The (110) surface of ZnPb (space group Pm-3m) (15.5 Å film) was studied in RPBE, where its work function equals 3.81 eV.

Within DFT-PBE, Si2CGe(11-20) surface (space group R3m) (3.5 Å film) is found to have a surface energy of 0.44 J/m2.

In4GaAs5 (space group R3m) was studied in DFT-PBEsol, where its lattice constant a equals 4.249 Å, its lattice constant c equals 52.08 Å, its density equals 5.527 g/cm³, its mean distance to the nearest neighbour equals 2.579 Å and its shortest distance between two atoms equals 2.455 Å.

The (0001) surface of ilmenite-type MgGeO3 (space group R-3) (9.2 Å film) was studied in MACE-MPA-0 (machine-learned potential), where its surface energy equals 1.03 J/m2.

Within PBE+D3(BJ), a neutral Cl vacancy (7-fold site) in CsKCl2 (space group P21/m) (32-atom cell) (remark: doubtful: the moment doesn't fit the electron count, so bands are partly filled on this k-mesh) is found to have a net spin moment of the cell of 0.868 μB and a largest spin moment on one atom of 0.502 μB.

InGa3Se3S (space group P3m1) was studied in PBE+D3(BJ), where its lattice constant a equals 3.786 Å and its lattice constant c equals 15.97 Å.

The (010) surface of B3AlP2As2 (space group Cm) (8.5 Å film) was studied in HSE06+D3(BJ), where its calculated smallest direct gap equals 1.175 eV.

Within DFT-PBEsol, ordered RuP0.5As0.5 (space group Pmn21) (remark: without LO-TO splitting) is found to have a highest zone-center phonon frequency of 375 cm-1.

HfZrO4 (space group P21) was studied in LAK (remark: doubtful: it includes the strain energy of another functional's geometry), where its formation energy equals -3.86 eV/atom.

Within RPBE, the (100) surface of HfSiTe (space group P4/nmm) (3.7 Å film) is found to have a density of states within about 0.2 eV of the Fermi level of 0.820 states/eV per atom.

Within AM05, PtGe4 (space group P4/nbm) is found to have a density of states within about 0.2 eV of the Fermi level of 0.396 states/eV per atom.

C substituting for N in ZrN (space group P-3m1) (1 in 18) was studied in DFT-PBEsol, where its lattice constant a equals 3.177 Å, its lattice constant c equals 5.638 Å, its mean distance from the doped site to its 6 nearest neighbours equals 2.308 Å and its change in volume per atom equals 0.519 %.

VW2Si6 (space group Fmmm) was studied in DFT-PBE, where its density of states within about 0.2 eV of the Fermi level equals 0.321 states/eV per atom.

Within DFT-r2SCAN, Pb substituting for Ti (next to 2 C and 4 N) in Ti2CN (space group Pmmn) (25% Pb) is found to have a lattice constant a of 3.199 Å, a lattice constant b of 4.149 Å, a lattice constant c of 7.993 Å, a mean distance from the doped site to its 6 nearest neighbours of 2.765 Å and a change in volume per atom of 35.40 %.

A (001) film of In (about 13 Å thick) was studied in WC (remark: doubtful), where its density of states within about 0.2 eV of the Fermi level equals 0.383 states/eV per atom.

Within MACE-MPA-0 (machine-learned potential), gamma-TaNO(001) surface (12.8 Å film) is found to have a surface energy of 0.97 J/m2.

The (11-20) surface of B3AlN4 (space group P3m1) (6.7 Å film) was studied in DFT-PBEsol, where its electron affinity equals 3.14 eV.

Within DFT (LDA), a sheet of RhAsI (space group P3m1) (2 layers) (remark: doubtful) is found to have a work function of 4.78 eV.

Within DFT-PBE, Ru2IrAg (space group Pmmm) (remark: without LO-TO splitting) is found to have a highest zone-center phonon frequency of 199 cm-1.

RbAu(110) surface (space group Pm-3m) (17.8 Å film) was studied in RPBE (remark: doubtful: it includes the strain energy of another functional's geometry), where its surface energy equals 0.09 J/m2.

Within DFT-PBEsol, a neutral copper-on-chromium antisite (Cu_Cr) in CuCr2S4 (space group I41/amd) (28-atom cell, from the pure elements) is found to have a formation energy of 2.02 eV.

Ti2NbN3(001) surface (space group I4/mmm) (19.2 Å film) was studied in r2SCAN+rVV10, where its work function equals 3.15 eV.

A neutral Ga vacancy (site 3 of 3) in GaAlN2 (space group Cm) (36-atom cell) was studied in DFT-PBEsol, where its net spin moment of the cell equals 3.001 μB and its largest spin moment on one atom equals 0.431 μB.

Hg2ZnTe3 (space group Cc) was studied in PBE+D3 (remark: doubtful: it includes the strain energy of another functional's geometry), where its formation energy equals -0.20 eV/atom.